First-principles data

* AlH3(N(CH3)3) adsorbed on Mo(110) precovered with 2.9 (CH3)3CN per nm², 1.75 nm² surface supercell: RPBE//rev-vdW-DF2 (remark: the same calculation in rev-vdW-DF2 missed its lab check on clean surfaces; it may split as it lands) E<sub>ads</sub> (negative if bound) -0.68 eV
* hexafluorobutadiene adsorbed on bare monoclinic HfO2(001), associative (non-dissociative) adsorption at 0.95 nm⁻²: r2SCAN+rVV10 (remark: not checked against measurements; the surface is metastable, as it has a lower form; at best metastable, as a reacted form is lower in r2SCAN+rVV10; a bond of the surface opens) adsorption energy E<sub>ads</sub> (negative = exothermic) -2.45 eV
* (CH<sub>3</sub>)<sub>3</sub>CNH<sub>2</sub> on the (0001) surface of ruthenium precovered with 7.9 CO species per nm², 1.02 nm² surface supercell: RPBE//rev-vdW-DF2 (remark: the same calculation in rev-vdW-DF2 missed its lab check on clean surfaces) E<sub>ads</sub> (negative if bound) 0.50 eV, adsorption energy relative to that on the clean surface (positive = destabilized) 0.80 eV
* CoH(PF<sub>3</sub>)<sub>4</sub> on Si-terminated CoSi<sub>2</sub>(111) with 6.1 preadsorbed Si atoms per nm², 1.49 nm² surface supercell: rev-vdW-DF2 (remark: this method missed its lab check on clean surfaces) E<sub>ads</sub> (negative if bound) -0.67 eV, adsorption energy relative to that on the clean surface (positive = destabilized) -0.12 eV